DFT results

compound & space group & system & functional & remark & result \\
\hline
tungsten molybdenum nitride WMo₂N₃ & P6̄m2 & (112̄0) face, 8.5 Å film & DFT (PBE) & - & electron work function 4.34 eV \\
LiBC & P63/mmc & (11-20) surface, 4.1 Å film & DFT (PBEsol) & - & E_vac − E_VBM 3.74 eV \\
Ga₈Se₅S₃ & - & Vac_{Ga}× (site 1 of 8) in a sheet, 32-atom cell & DFT (PBEsol) & - & vertical distance between the top and bottom atoms 5.085 angstrom; average outward breathing displacement of the defect's nearest neighbours -0.313 angstrom; maximum host-atom displacement Δr_max 1.360 angstrom \\
zinc cadmium rhodium oxide ZnCdRh₄O₈ & F4̄3m & Vac_{Rh}×, 28-atom cell & DFT (PBEsol) & - & average outward breathing displacement of the defect's nearest neighbours 0.202 angstrom; maximum host-atom displacement Δr_max 0.268 angstrom \\
Mg8S3O5 & C2 & - & DFT (r2SCAN) & - & effective mass of electrons 0.36 mₑ \\
Mn2NiZn & P4/mmm & - & PET-OMat-S (machine-learned potential) & - & single-crystal elastic constant C44 100.3 GPa \\
TiNbSiGe & Pmmm & - & DFT (PBE) & - & density of states within about 0.4 eV of the Fermi energy 0.524 states/eV per atom \\
Ge₃Si₇ & Cm & Ga_{Si} (site 2 of 7), 1 in 21 & DFT (PBE) & doubtful: it includes the strain energy of another functional's geometry & substitutional energy 0.31 eV \\
yttrium scandium indium nitride Y₂ScInN₄ & C2/m & - & PET-OMat-S (machine-learned potential) & - & formation energy per atom -1.29 eV atom⁻¹ \\
AlGaInBSb₄ & Cm & Pb_{Ga}, 1 in 4 & DFT (PBE) & - & substitutional energy 0.89 eV \\
In₄As₃P & P4̄2m & Se_{P}, under +1.6% of biaxial strain in the (001) plane, 1 in 4 & DFT (PBE) & - & length of lattice vector a 6.231 angstrom; length of lattice vector c 6.105 angstrom; ⟨d⟩ from the doped site to its 4 NNs 2.810 angstrom; volume change per atom 1.365 % \\
B₂NP & R3m & Hᵢ×, 28-atom cell & DFT (LDA) & - & maximum host-atom displacement Δr_max 0.610 angstrom \\